Simulation summary

Pca2_1 Hf₀.₅Zr₀.₅O₂(111) ferroelectric capacitor with Rh(111) electrodes under short-circuit boundary conditions, 6 cation planes thick, ordered alloy, fcc Rh strained to fit the film, abrupt single-domain model, polarization counted from cubic fluorite, polarized from bottom to top, with one O vacancy in the outermost layer at the bottom interface, one per 45 Å², neutral cell by r2SCAN+rVV10 (remark: not checked against measurements) -> E_f(vacancy) (vs. O₂ at 0 K, uncorrected) 3.20 eV, electrons transferred from defect to bottom-electrode atoms (Bader) 0.88, Bader electron transfer from the defect to the top electrode atoms 0.02
a shorted capacitor of polar (Pca21) Hf0.5Zr0.5O2 (111) between Ru(0001) electrodes, 6 cation planes thick, ordered alloy, hcp Ru strained to fit the film, abrupt single-domain model, polarization counted from cubic fluorite, polarized from bottom to top, with one O vacancy just under cation plane 2 from the bottom (by its place in the cubic fluorite), on a site that is fourfold in the bulk, one per 45 Å², neutral cell by r2SCAN+rVV10 (remark: not checked against measurements) -> E_f(vacancy) (vs. O₂ at 0 K, uncorrected) 6.25 eV, electrons transferred from defect to bottom-electrode atoms (Bader) 0.44, Bader electron transfer from the defect to the top electrode atoms 0.14